Mo3Se2Te4 (space group P-6m2) / r2SCAN+rVV10 / E_f: -0.42 eV per atom
CoRuGe2Si2 (space group R-3m) / HSE06 / N(E) within ~0.2 eV of EF: 0.238 states/eV per atom
Fe3V (space group I4/mmm) / WC (remark: doubtful) / total magnetic moment per atom: 1.37 μB per atom
Al2Ag2S3Te (space group C2) / LDA / conduction-band effective mass: 0.18 m₀
AlRh4Nb (space group F-43m) / PBEsol (remark: without LO-TO splitting) / highest phonon wavenumber at q = 0 (without LO–TO splitting): 372 1/cm
As2Se3 (space group P-3m1) / HSE06+D3(BJ) / theoretical band gap Eg: 0.80 eV; vs measured: As2Se3 (amorphous): optical gap 1.8 eV (bulk glass)
cadmium(II) bromide, 2D form / LDA / E_vac − E_CBM: 4.03 eV
Pt2Mg3 (space group P-3m1) / PBEsol / lowest ω_opt(Γ) (< 0 if imaginary): 88.72 1/cm
KLiTlSb (space group R3m) / PET-OMAD-S (machine-learned potential) / VRH shear modulus G: 10.33 GPa / E_Hill: 26.19 GPa / C11: 40.49 GPa / C12: 14.36 GPa / C13: 9.20 GPa / C33: 27.25 GPa
Pb2SSe (space group P3m1) / r²SCAN (remark: doubtful) / conduction-band effective mass: 0.39 m₀
cubic perovskite thallium manganese fluoride, +2% strain along [001], no Poisson relaxation / PBEsol / theoretical band gap Eg: 1.73 eV
In6AuNiCoPd (space group Pm) / r²SCAN / volume: 19.3 A^3/atom